We ran r2SCAN on a neutral rhodium antisite on the zinc site (RhZn) (next to 4 Rh and 4 Zn) in Sr2Rh5Zn5 (No. 47) (24-atom supercell) and found that its average outward movement of the atoms coordinating the defect site is -0.008 angstrom and its maximum displacement of a host atom from its unrelaxed position is 0.049 angstrom. We ran HSE06 on the (10-10) facet of KTl (No. 194) (13.9-Å-thick slab) and found that its calculated energy gap is 0.0 eV. We ran HSE06 on a (001)-oriented film of Cu2Al (film thickness ca. 8 Å, {0001} surface in the underlying hexagonal setting) and found that its calculated energy gap is 0.0 eV. We ran optB86b-vdW on RuPdSb (F-43m) and found that its N(E) within ~0.4 eV of EF is 0.611 states/eV per atom. We ran r2SCAN on V substituting for Ta in TaPd5Al (P4/mmm) (1 in 4) and found that its lattice parameter a is 3.980 angstrom, its unit-cell parameter c is 6.856 angstrom, its mean dopant–neighbour distance over the 12 closest atoms is 2.781 angstrom and its lattice volume change on a per-atom basis is -0.418 %. When a neutral Al vacancy (site 7 of 7) in GaAl7P3As5 (Pm) (32-atom cell) is calculated with LDA, the calculated largest energy gap near the Fermi level is 0.975 eV and the calculated energy gap between occupied and unoccupied states is 0.000 eV. We ran vdW-DF2 on ordered Mg0.25Cd0.125Hg0.625S (No. 121) and found that its formation energy per atom is -0.6 eV atom⁻¹. When the (1 0 0) facet of ZrWSi (No. 62) (10.4-Å-thick slab) is calculated with r2SCAN+rVV10, the workfunction is 3.3 eV. When the (0 0 1) facet of Hf5C4N (No. 87) (6.9-Å-thick slab) is calculated with r2SCAN+SOC, the calculated energy gap is 0.0 eV. We ran HSEsol on Zn2HfGeO6 (No. 146) (remark: doubtful) and found that its mh* (harmonic average over directions) is 1.285 mₑ. When a neutral aluminum antisite on the titanium site (AlTi) in TiCu2Al (No. 10) (36-atom simulation cell, with respect to the elemental phases) is calculated with r2SCAN, the energy of formation is -0.7 eV. We ran r2SCAN on the (110) surface of ZnSiSb2 (I-42d) (6.4 Å film) (remark: doubtful: the gap is so narrow that the bands may be crossed or inverted) and found that its calculated Eg (direct) is 0.171 eV. We ran HSE06 on Cd substituting for Zn (site 1 of 3) in SrZn11 (I41/amd) (1 in 22) and found that its N(E) within ~0.4 eV of EF is 0.175 states/eV per atom. When PtRh2CoAl4 (C2/m) is calculated with PET-OMat-S (machine-learned potential), the average volume per atom is 13 A^3/atom. When silicon at the selenium position (SiSe) (site 3 of 4) in 6R-TaSe2 (substituted fraction x = 1/16) is calculated with r2SCAN, the N(E) within ~0.4 eV of EF is 0.457 states/eV per atom. We ran HSE06 on W substituting for Cr in BaCrO4 (Pnma) (1 in 8) and found that its lattice parameter a is 9.066 angstrom, its b lattice parameter is 5.684 angstrom, its unit-cell parameter c is 7.393 angstrom, its mean dopant–neighbour distance over the 4 closest atoms is 1.768 angstrom and its lattice volume change on a per-atom basis is 1.734 %. When the (0 0 1) facet of GdLuO3 (No. 62) (11.2-Å-thick slab) is calculated with PBEsol, the magnetic moment per atom is 1.4 μB per atom. We ran HSE12s on ordered Sn0.4375Ge0.4375Si0.125 (No. 156) and found that its calculated energy gap between occupied and unoccupied states is 0.000 eV. When NiPtO4 (No. 10) is calculated with r2SCAN+rVV10 (remark: doubtful: two programs disagree under rev-vdW-DF2), the calculated energy gap is 0.5 eV. When Ca2Sc2AlZn7 (No. 4) (middle dopant–dopant configuration) is calculated with MS-PBEl (remark: doubtful: it includes the strain energy of another functional's geometry), the pair interaction energy E_int (negative values indicate attraction) is 0.003 eV. When Zn2OSe (No. 122) is calculated with PBEsol, the elastic tensor component C33 is 124.3 GPa, the elastic tensor component C44 is 52.87 GPa, the polycrystalline Poisson's ratio ν (Hill average) is 0.348, the polycrystalline longitudinal elastic wave velocity vl is 4.939 km/s, the polycrystalline shear wave velocity is 2.387 km/s and the ΘD (elastic) is 314.9 K. When the (11-20) facet of RuCo3 (No. 187) (3.8-Å-thick slab) is calculated with PBEsol, the N(E) within ~0.2 eV of EF is 1.305 states/eV per atom, the spin polarization near EF is -41.05 % and the maximum site-projected spin moment is 1.880 Bohr magnetons. We ran rVV10 on a neutral vacant oxygen site (VO) in SnZrO3 (No. 148) (40-atom simulation cell, with respect to the elemental phases) and found that its energy of formation is 5.6 eV. We ran r2SCAN on HfZr2Au (No. 123) and found that its calculated energy gap is 0.0 eV. We ran N12 on the (10-10) facet of TiPo (No. 194) (6.5-Å-thick slab) and found that its workfunction is 3.6 eV. We ran HISS+SOC on a 2D slab of GaAlSe3 (No. 36) (layer count 1) and found that its ionisation energy is 6.9 eV. When the neutral hydrogen interstitial (H_{i}) in Hf2NbAl (No. 63) (32-atom supercell) is calculated with PBEsol, the N(E) within ~0.4 eV of EF is 0.901 states/eV per atom. When Na substituting for Hf in cotunnite HfO2 (Pnma) (1 in 8) is calculated with PBEsol, the net spin magnetic moment per cell is 2.995 Bohr magnetons and the maximum site-projected spin moment is 0.469 Bohr magnetons. We ran HSE06 on the (11-20) facet of KUF6 (No. 148) (3.8-Å-thick slab) and found that its electron affinity is 4.0 eV. We ran r2SCAN on the (1 1 0) facet of Fr2Se (No. 225) (11.9-Å-thick slab) and found that its ionisation energy is 3.1 eV. When Hf2Zr3C5 (C2/m) is calculated with PBEsol, the ΘD (elastic) is 624.2 K. We ran SevenNet-0 (machine-learned potential) on HfPt2O6 (No. 162) and found that its elastic tensor component C44 is 92.47 GPa, its polycrystalline Poisson's ratio ν (Hill average) is 0.356, its polycrystalline longitudinal elastic wave velocity vl is 5.157 km/s, its polycrystalline shear wave velocity is 2.438 km/s and its ΘD (elastic) is 360.3 K.